Simulation summary

Calculations on the (101) surface of CuAl2-type Fe₂B (t_film = 4.8 Å) with r2SCAN+rVV10 yield a magnetic moment of 1.7 μB per atom. With vdW-DF2, we obtain for B2 CoTi (Pm3̄m) a magnetic moment of 0.4 μB per atom. With DFT (PBEsol), we obtain for the (100) surface of CoCdAs (P4/nmm) (t_film = 8.0 Å) a magnetic moment of 0.0 μB per atom. Calculations on PdNi₅ (C2/m) with r2SCAN meta-GGA yield a magnetic moment of 0.7 μB per atom. Calculations on H₂FeO₂ (P3̄m1) with HSE03 yield a magnetic moment of 0.8 μB per atom. Calculations on CoNi₅Cu₂ (Pm) with DFT-LDA yield a magnetic moment of 0.5 μB per atom. With DFT (PBEsol), we obtain for IrCo₆ (C2/m) a magnetic moment of 1.4 μB per atom. Calculations on the (112̄0) surface of CoRu (R3̄m) (t_film = 5.2 Å) with r2SCAN meta-GGA yield a magnetic moment of 1.0 μB per atom. With r2SCAN meta-GGA, we obtain for thiospinel LiTi₂S₄ (remark: doubtful) a magnetic moment of 0.1 μB per atom. Calculations on the (0001) surface of hcp Ni (t_film = 8.0 Å) with r2SCAN meta-GGA (remark: doubtful: the cells may be in different spin or electronic states, so their differences needn't come from the stated change) yield a magnetic moment of 0.7 μB per atom. With DFT-LDA, we obtain for a thin film exposing the (112̄0) face of WN (~7 Å thick, outermost W replaced by Cr) a magnetic moment of 0.5 μB per atom. Calculations on a (010) film of FeCoNi (about 9 Å thick (on the ordered crystal's own axes), with Ru for the outermost Fe) with DFT (PBE) yield a magnetic moment of 1.3 μB per atom. With DFT (PBEsol), we obtain for LiFe₆Ge₄ (R3̄m) (remark: doubtful) a magnetic moment of 0.8 μB per atom. With DFT-LDA, we obtain for a sheet of VSeTe (P-3m1) (4 layers) a magnetic moment of 0.3 μB per atom. Calculations on a thin film exposing the (010) face of CoFe (film thickness ~10 Å, {110}-oriented with respect to the parent cubic axes, Mn in place of the outermost Fe) with DFT (PBEsol) yield a magnetic moment of 2.2 μB per atom. Calculations on the (110) surface of NaFeF₃ (Cmcm) (t_film = 12.1 Å) with DFT (PBE) yield a magnetic moment of 0.8 μB per atom. Calculations on Mg₂FeNiF₈ (Immm) with mBJ yield a magnetic moment of 0.5 μB per atom. With RPBE, we obtain for the (110) surface of B19 TiAu martensite (t_film = 7.3 Å) a magnetic moment of 0.5 μB per atom. Calculations on the (100) surface of LaCoSi (P4/nmm) (t_film = 10.1 Å) with vdW-DF-C09 yield a magnetic moment of 0.0 μB per atom. With DFT (PBEsol), we obtain for the (010) surface of MoMn (Cmmm) (t_film = 4.2 Å) a magnetic moment of 0.5 μB per atom. Calculations on a sheet of CoI2 (P-3m1) (4 layers) with DFT-LDA yield a magnetic moment of 0.3 μB per atom. With DFT (PBE), we obtain for the (110) surface of β-Mn2V2O7 (C2/m) (10.2 Å film) a magnetic moment of 0.9 μB per atom. With rVV10, we obtain for the (110) surface of Co2Cu2Al (Imm2) (4.1 Å film) a magnetic moment of 0.6 μB per atom. Calculations on InCr₃O₄Cl₄ (Pmm2) with r2SCANh yield a magnetic moment of 0.8 μB per atom. With MS2, we obtain for a free-standing 2D crystal of GeCrTe₃ a magnetic moment of 0.6 μB per atom. Calculations on the (110) surface of Rb2NaCoF6 (Fm-3m) (6.1 Å film) with HSE06 hybrid DFT yield a magnetic moment of 0.4 μB per atom. With DFT-LDA, we obtain for FeOCl (Pmmn) (remark: not the ground state) a magnetic moment of 1.2 μB per atom. Calculations on the (010) surface of MnPd₄Zn (P2₁/m) (t_film = 8.3 Å) with DFT-LDA (remark: not the ground state) yield a magnetic moment of 0.8 μB per atom. Calculations on Mn₂CoNi (P4/mmm) with DFT-LDA yield a magnetic moment of 2.1 μB per atom. Calculations on the (111) surface of K₂MoCl₆ (Fm3̄m) (t_film = 11.2 Å) with DFT (PBEsol) yield a magnetic moment of 0.2 μB per atom. With DFT (PBEsol), we obtain for Fe₃Co (Pmma) a magnetic moment of 2.3 μB per atom. When Fe3Co (phase not stated) is measured, the saturation moment per atom is 2.5 μB (approximate peak value of Fe-Co alloys near this composition). With DFT (PBEsol), we obtain for FePtNi2 (Pmmm) a magnetic moment of 1.1 μB per atom.